First-principles data

Compound; Symmetry; System; Functional; Remark; Substitution energy [eV]
Ti2Te3; R-3; I substituting for Te, 1 in 18; PET-OMAD-S (machine-learned potential); -; 0.14
stannite-type SnHgCu2Se4; -; Si_Cu defect, 1 in 8; MACE-MPA-0+D3(BJ) (machine-learned potential); -; 1.31
ZnPdSrGe2; I-4m2, no. 119; In_Pd defect, 1 in 5; rVV10; doubtful: it includes the strain energy of another functional's geometry; 1.14
Sc2PdCuAl4; Amm2; Zr substituting for Sc (next to 10 Al and 3 Cu), 1 in 8; DFT (LDA); doubtful: it includes the strain energy of another functional's geometry; 0.13
Ca6Sn2NS; Fm-3m; Al substituting for Sn, 1 in 8; r2SCAN+rVV10; doubtful: it includes the strain energy of another functional's geometry; 2.04
Mg6InSn; P4/mmm; Pb substituting for In, 1 in 8; DFT-HSE06; -; 0.11
TaTi2O6; P42/mnm; F substituting for O (site 1 of 2), 1 in 24; DFT-r2SCAN; -; 0.00
ZnK2Ge2O6; C2221, no. 20; Hg_Zn defect, 1 in 4; DFT-PBEsol; -; 2.70
InGa4Sb5; I-4; Pb substituting for Ga, 1 in 12; DFT-PBEsol; -; 1.14
wolframite-type InVO4; P2/c; Ni substituting for In, 1 in 4; r2SCAN+rVV10; -; 3.13
AgIn3P2Te2; P-4m2; Si substituting for P, 1 in 8; DFT-PBEsol; -; 1.03
ordered Si0.5Ge0.1Sn0.4; I-4m2, no. 119; B_Si defect (site 3 of 3), 1 in 15; PET-MAD-S 1.6 (machine-learned potential); -; 1.00